First-principles data

Within HSE06@PBE, an atomically thin sheet of Hf2SSe3 is found to have a calculated E_g^dir of 1.574 eV. Within DFT-LDA, rhombohedral AlF3 (shear strain of +2.25% between the [1-100] and [11-20] directions) is found to have a calculated E_g^dir of 8.059 eV. Experimentally, unstrained AlF3 (R-3c) has a band gap of 11.0 eV (approximate value). BaSi6N8 in Imm2 (-1% biaxial strain in the (100) plane) was studied in HSE06@PBE, where its calculated E_g^dir equals 5.027 eV. Within HSE06 hybrid DFT, Sr2TiSnO6 in Fm-3m (at p = 3 GPa) is found to have a calculated E_g^dir of 4.807 eV.